Compound & Functional & Result \\
\hline
interface between Ag (001) and Hf-ended HfB$_2$ (0001) (aluminium diboride type) & r²SCAN+rVV10 & ideal work of separation 3.39 J/m²; effective work of adhesion min(W$_{sep}$, 2γ_metal) 2.59 J/m²; contact angle 0 °; film–substrate separation 2.41 angstrom \\
interface between Al (001) and ZrSiO$_4$ (101) (zircon type) & r²SCAN+rVV10 with HSE06 band edges & φ$_{Bn}$ 1.73 eV \\
R-3c Al6Ge5(10-11) on Cmc21 Si2N2O(100) & r²SCAN+rVV10 & shortest interatomic distance across the interface 1.72 angstrom \\
Ba$_5$Sb$_4$ (001)/KCl (100) interface & r²SCAN+rVV10 & ideal work of separation 0.34 J/m²; shortest interatomic distance across the interface 3.19 angstrom; interface dipole 0.64 eV \\